First-principles data

## bare Si(001)-2×1 surface, reaction SiH4(g) → SiH3* + H* (dissociative adsorption) at neighbouring atoms of two dimers in one row (bare Ge and bare Ge), 2.36 nm² supercell
r²SCAN+rVV10 results
Si-Ge distance at the transition state (a bond that the reaction forms): 2.79 Å
H-Ge distance at the transition state (a bond that the reaction forms): 1.80 Å
Si-H distance at the transition state (a bond that the reaction breaks): 1.71 Å
lower bound on the transition state's imaginary frequency: 317 cm-1

## clean Ge(001)-2×1, strained by −3.0% in its plane, reaction Si2H6(g) → Si2H5* + H* (dissociative adsorption) at the two atoms of one dimer (bare Ge and bare Ge), 2.41 nm² cell
r²SCAN+rVV10 results
Si-Ge distance at the transition state (a bond that the reaction forms): 2.83 Å
H-Ge distance at the transition state (a bond that the reaction forms): 1.60 Å
Si-H distance at the transition state (a bond that the reaction breaks): 1.99 Å
lower bound on the transition state's imaginary frequency: 174 cm-1